Formula, System, Theory, Remark, Quadrupole coupling C_Q of ⁶⁷Zn [MHz], Field-gradient asymmetry η
amorphous InGaZnO4, "Zn atom (neighbours O at 1.92, 2.00 and 2.01 Å; H at 1.75 Å; nearest metal In at 2.96 Å; 1.75 Å from the defect) at interstitial H (charge -1; as H on metal; nearest metals Zn at 1.7 Å, In at 2.1 Å, Zn at 2.9 Å, Ga at 3.0 Å and In at 3.2 Å)", DFT (r2SCAN), "such values missed their lab check; a learned potential made the glass; usually not the lowest form at this charge; includes a lasting rearrangement of the glass; the sign means little, as η is near 1", 27.1, 1